Compound; Symmetry; Functional; Enthalpy of formation [eV/atom]; observed
LaGd4Y3O8Te2F4; P4mm; r²SCAN; -3.72; -
Sc2RhTa3O6F12; P-3, No. 147; r2SCAN+rVV10; -3.37; -
MnNiZn; Cmcm, No. 63; r²SCAN; -0.22; -
Hf2Zr3C3; P63/mmc, No. 194; r²SCAN; -0.81; -
Tl2AgAl3Si3O12; P63, No. 173; r²SCAN; -2.62; -
Hf4NbIrBi2; I4/mcm, No. 140; r2SCAN+rVV10; -0.42; -
NbVP4; Cm, No. 8; r²SCAN; -0.69; -
Ir4B3; Fmm2, No. 42; r²SCAN; -0.26; -
Ba3Bi4O12; Im-3m, No. 229; r²SCAN; -1.74; -
Zr3Se2S; P-62m, No. 189; r2SCAN+rVV10; -1.69; -
CsPrZnS3; Cmcm; r2SCAN+rVV10; -1.73; -
Cd2Te3I2Br2; P-3m1, No. 164; r2SCAN+D4; -0.55; -
ZnTi3N2; P63/mmc, No. 194; r²SCAN; -1.41; -
PbZrO3; R3c, No. 161; r2SCAN+rVV10; -2.76; -
RaTcO3; R-3m; r²SCAN; -2.33; -
NbAl5; C2/m, No. 12; r²SCAN; -0.15; -
SrPdH4; C2/c; r2SCAN+rVV10; -0.48; -
CoGa; R-3m, No. 166; r²SCAN; -0.16; CoGa (B2, Pm-3m): formation enthalpy = -71 kJ/mol, or -0.37 eV/atom
Y2W3O12; P21/c, No. 14; r²SCAN; -2.85; Y2W3O12 (Pbcn): formation enthalpy = -4740 kJ/mol
La8Cu7O19; C2/c, No. 15; r2SCAN+U; -2.54; -
ScIrO3; R3c; r²SCAN; -2.20; -
Heusler LiNi2Sn; -; r²SCAN; -0.22; -
Na2Cd3SnO6; P3112; r²SCAN; -1.59; -
Bi4In8Ga4O21; Cm, No. 8; GGA-PBEsol; -1.53; -
Cs5KTi2O7; Pc, No. 7; r²SCAN; -2.40; -
ScTiN2; R-3m, No. 166; GGA-PBEsol; -2.01; -
Mo2S3; P-1, No. 2; r2SCAN+rVV10; -0.85; Mo2S3 (monoclinic, P21/m): formation enthalpy = -406.7 kJ/mol (298 K)
Zn2GaO2N; Cmc21, No. 36; HSE; -1.21; -
Ti3C2Se; P-3m1, No. 164; r²SCAN; -1.08; -
Ba2SnSbO6; R3m, No. 160; r2SCAN+rVV10; -2.41; -
Pd6Zn5; I4/mmm, No. 139; r²SCAN; -0.56; -
WSi2; C222, No. 21; r²SCAN; -0.28; WSi2 (MoSi2-type, C11b, I4/mmm): formation enthalpy = -92 kJ/mol (298 K)